AM05 gives TiAg2 [P6/mmm] (remark: doubtful: it includes the strain energy of another functional's geometry) an energy relative to the P4/nmm structure of 92.44 meV/atom.
LDA (VWN) gives lanthanum fluorosulfide [R-3m] (remark: doubtful: it includes the strain energy of another functional's geometry) an energy relative to the P4/nmm structure of 150.1 meV/atom.
TM gives zincblende indium bismuthide (remark: doubtful) an energy relative to the P4/nmm structure of 165.8 meV/atom.